At the r²SCAN level, Sc2S3 (space group P-1) shows a strongest infrared line of 201 cm-1, a strongest infrared line's intensity of 676 km/mol, a total infrared intensity of 4208 km/mol and a highest polar longitudinal frequency of 406 cm-1.

According to r2SCAN+rVV10, tungsten sulfoselenide (space group P-3m1) (evaluated at temperature T = 300 K) has a lattice thermal conductivity (a) of 110 W/(m K), a lattice thermal conductivity (b) of 110 W/(m K) and a lattice thermal conductivity (c) of 1.1 W/(m K).

According to r²SCAN, LiBeSb (space group P63mc) has a rms displacement along one axis at 0 K (Li) of 0.099 Å, a rms displacement along one axis at 0 K (Be) of 0.071 Å and a rms displacement along one axis at 0 K (Sb) of 0.036 Å.

At the r²SCAN level, Hf2CN4 (space group P-3m1) shows an energy above hull of 0.0 meV/atom, a cohesive energy of 6.94 eV/atom, a density of 8.21 g/cm³ and a formation energy with spin-orbit coupling of -1.289 eV/atom.

At the r²SCAN level, SrGeIrO6 (space group P-31c) (evaluated at temperature T = 600 K) shows a lattice thermal conductivity (a) of 4.1 W/(m K), a lattice thermal conductivity (b) of 4.1 W/(m K) and a lattice thermal conductivity (c) of 2.0 W/(m K).

At the r2SCAN and r2SCAN+rVV10 level, Ca3AsP (space group P21/c) shows a static permittivity of 15.8.

According to r2SCAN+U, ZnNi3O7 (space group R-3) has a rms displacement along one axis at 0 K (Zn) of 0.041 Å, a rms displacement along one axis at 0 K (Ni) of 0.033 Å and a rms displacement along one axis at 0 K (O) of 0.050 Å.

At the r²SCAN level, Os2PrB2 (space group Fddd) shows a percent change of axes for 1 percent of volume (a) of 0.25, a percent change of axes for 1 percent of volume (b) of 0.31 and a percent change of axes for 1 percent of volume (c) of 0.43.